Computed values

r2SCAN+rVV10 gives a free-standing (001) slab of monoclinic (P21/c) Hf0.5Zr0.5O2 with 6 cation layers (alternating planes of hafnium and zirconium, oxygen atoms added as peroxide, 1 on each face per 27 Å² cell) (remark: not checked against measurements) a surface stress σ_s parallel to the 5.11 Å side of the cell (+ tensile, − compressive) of 2.12 N/m, a surface stress ⊥ 5.11 Å cell edge (+ tensile, − compressive) of 3.94 N/m and a magnitude of the surface shear stress along the 5.11 Å cell edge of 3.12 N/m.